Computed values

Hg15Cd16IrO16Se16 (P1) by r2SCAN meta-GGA → shear modulus 12 GPa, Young's modulus 35 GPa
LaFeAl4 (Pmma, #51) by r2SCAN meta-GGA → shear modulus 58 GPa, Young's modulus 141 GPa
NiRh3B3 (Pnma, #62) by r2SCAN meta-GGA → shear modulus 79 GPa, Young's modulus 217 GPa
Ba13Nb14O42 (P-1) by r2SCAN meta-GGA → shear modulus 102 GPa, Young's modulus 260 GPa
CaCd3Se4 (P-43m, #215) by r²SCAN+rVV10 → shear modulus 9 GPa, Young's modulus 26 GPa
BaMn2O3 (Immm, #71) by DFT (PBEsol) → shear modulus 46 GPa, Young's modulus 121 GPa
Cs8Cd7FeIn8F48 (Cm, #8) by r2SCAN meta-GGA → shear modulus 18 GPa, Young's modulus 45 GPa
Lu2Te4O11 (C2/c) by r2SCAN meta-GGA → shear modulus 44 GPa, Young's modulus 107 GPa
C36 MgNi2 by r2SCAN meta-GGA → shear modulus 68 GPa, Young's modulus 176 GPa
GdPd2Si2 (I4/mmm, #139) by r2SCAN meta-GGA → shear modulus 60 GPa, Young's modulus 158 GPa
Sr3Nb2O7 (I4/mmm, #139) by r2SCAN meta-GGA → shear modulus 78 GPa, Young's modulus 201 GPa
ordered Mg0.75Zn0.25Se (Pmn21, #31) by r²SCAN+rVV10 → shear modulus 19 GPa, Young's modulus 50 GPa
PbSnTe2 (P4/mmm, #123) by r²SCAN+rVV10 → shear modulus 29 GPa, Young's modulus 73 GPa
BiTa3O9 (P21/m, #11) by r²SCAN+rVV10 → shear modulus 85 GPa, Young's modulus 211 GPa
L12 Mg3In (Pm-3m) by r2SCAN meta-GGA → shear modulus 25 GPa, Young's modulus 62 GPa
Zr3PbC (Pm-3m, #221) by r2SCAN meta-GGA → shear modulus 24 GPa, Young's modulus 68 GPa
LiZr16As15 (Im-3m, #229) by r2SCAN meta-GGA → shear modulus 63 GPa, Young's modulus 161 GPa
Au4Al (P213) by r2SCAN meta-GGA → shear modulus 19 GPa, Young's modulus 54 GPa
TiNbN2 (P4/mmm) by r2SCAN meta-GGA → shear modulus 173 GPa, Young's modulus 437 GPa
Nb5InC2 (Immm) by r2SCAN meta-GGA → shear modulus 83 GPa, Young's modulus 220 GPa
HoNiIr (Imma) by r2SCAN meta-GGA → shear modulus 67 GPa, Young's modulus 179 GPa
CoAuSn2 (P-3m1, #164) by r²SCAN+rVV10 → shear modulus 47 GPa, Young's modulus 124 GPa
AgGe63 (P-43m, #215) by r2SCAN meta-GGA → shear modulus 40 GPa, Young's modulus 101 GPa
LaAu4Zn2 (I4/mmm, #139) by r2SCAN meta-GGA → shear modulus 26 GPa, Young's modulus 73 GPa
Ga2Te3 (Cc, #9) by r²SCAN+rVV10 → shear modulus 20 GPa, Young's modulus 48 GPa
Mg5Au2 (P63/mmc) by r2SCAN meta-GGA → shear modulus 30 GPa, Young's modulus 77 GPa
WMn2Ni9 (P4/mmm, #123) by r2SCAN meta-GGA → shear modulus 102 GPa, Young's modulus 263 GPa
Hf3N (R-3c, #167) by r²SCAN+rVV10 → shear modulus 90 GPa, Young's modulus 228 GPa
Zn8P8TeSe8S15 (P1) by r²SCAN+D4 → shear modulus 17 GPa, Young's modulus 42 GPa
HfZrN2 (R-3m) by r²SCAN+rVV10 → shear modulus 165 GPa, Young's modulus 412 GPa
FeIr3 (Pm-3m, #221) by r2SCAN meta-GGA → shear modulus 162 GPa, Young's modulus 412 GPa
ScZr4N4 (C2/m) by r2SCAN meta-GGA → shear modulus 123 GPa, Young's modulus 308 GPa